Calculated properties

In3Te2 (R-3m), (01-12) surface by r²SCAN+rVV10 => work function 4.3 eV
AgAl3As2Se2 (P-4m2, #115) by HSE06+D3 => formation energy -0.6 eV per atom
barium antimonide Ba4Sb3 (I-43d, #220) by r²SCAN+rVV10 => formation energy -1.3 eV per atom
bismuth scandium tungsten nitride BiSc15W16N48 (R3, #146) by r²SCANh => calculated band gap E_g 1.7 eV
SrPt2In5 (Immm) by DFT-r2SCAN => net magnetization 0.0 μB/atom
SrSn2O3 (Pcca), (010) surface by r²SCAN+rVV10 => ionization energy 5.7 eV
WO3 (Pnma), Mo on W's site by the study of a defect in HSE06 (with r²SCAN's lattice and size correction) => donor ionisation energy E_C − E_D calculated with HSE06 2.24 eV, min(E_T − E_V, E_C − E_T) for the deepest defect level in HSE06 0.87 eV
Y3MgN (Pm-3m) by DFT-r2SCAN => volume per atom 23 A^3/atom
ScAl(BO3)2 (R-3, #148) by r²SCAN+rVV10 => mass density 3.56 g/cm³, decomposition energy ΔE_d (compound minus competing phases) -3 meV/atom, cohesive energy per atom 6.91 eV per atom
strontium calcium bismuth sulfide Sr2Ca2Bi2S (I4/mmm, #139) by evGW0 => calculated band gap E_g 1.7 eV
Sm-Fe-Co compound SmFeCo (Imma, #74) by DFT-r2SCAN => elongation of the equilibrium crystal shape 1.008, particle flatness (Wulff model) 1.03, area-weighted mean surface energy from the Wulff construction 1.36 J m-2, equilibrium crystal shape (ECS) sphericity Ψ 0.97
Ag2MgSiTe4 (I-42m) by derived from HSE06, and from the study of doping limits (r²SCAN, against HSE06's band edges) => Fermi energy range ΔE_F between the two doping limits 0.46 eV
magnesium sulfide MgS (F-43m, #216), (110)-oriented surface by DFT-r2SCAN => ionization energy 6.6 eV
Ca7Ag16BiSe16 (P-3m1) by r²SCANh => volume per atom 23 A^3/atom
copper magnesium tin sulfide Cu2MgSnS4 (I-42m, #121) by DFT-r2SCAN => mass density 4.02 g/cm³, decomposition energy ΔE_d (compound minus competing phases) 18 meV/atom, cohesive energy per atom 3.79 eV per atom
Tm-Cu-Al compound TmCuAl (P-62m, #189) by DFT-r2SCAN => bulk modulus B_0 95 GPa
Ti2ZnAl (P4/mmm), (203) surface by DFT-PBEsol => surface energy γ 2.0 J m-2
Ag2MgSiS4 (Pc) by a search for surface states (r²SCAN+rVV10) (remark: may differ on a face or cut of like energy) => calculated part of the energy gap E_g taken up by surface states 0.21 eV, calculated intrusion of filled surface bands into the bulk gap 0.21 eV, calculated in-gap extent of unoccupied surface states below the bulk CBM 0.00 eV
IrCd7In16Ge8As32 (Fmm2, #42) by r²SCAN+rVV10 => mass density 5.71 g/cm³, decomposition energy ΔE_d (compound minus competing phases) 52 meV/atom, cohesive energy per atom 3.18 eV per atom, DOS at the Fermi level 0.02 per eV per atom
ZrW2O8 (P213), Sn on Zr's site by the study of a defect (r²SCAN, against HSE06's band edges, with one trapped carrier's self-interaction removed) => mid-gap defect formation energy in the most favourable chemical-potential limit 0.45 eV
Tl16Hg7MoTe16 (Cm) by r²SCAN+rVV10 => bulk modulus B_0 22 GPa
hafnium nitride Hf4N3 (R3m, #160), isolated Sn impurity by DFT-PBEsol => heat of solution of tin on the hafnium sublattice 1.58 eV, solution energy of Sn on the Hf site at saturation 2.36 eV, change in supercell volume on replacing one hafnium atom with tin 2.2 Å³
MgGa2SiN4 (Pmn21, #31) by DFT-HSE06 => calculated smallest valence-to-conduction band separation at the same k-point 4.58 eV
MgRhSn4 (I4/mcm) by DFT-r2SCAN => volume per atom 22 A^3/atom